Computed values

Calculations on the Ru-Ru pair (Ru on Cu's site) in Cu (Fm-3m) (108-site supercell, 3.64 Å apart, on lattice sites 3.57 Å apart, sharing 4 host neighbours) with r2SCAN yield a change in the relaxation volume on pairing of -0.1 Å³, a largest displacement of a host atom of 0.04 Å, a Bader charge of Ru of -0.24 e, a shortest Ru-Cu distance of 2.55 Å and a displacement of Ru off the lattice site of 0.03 Å.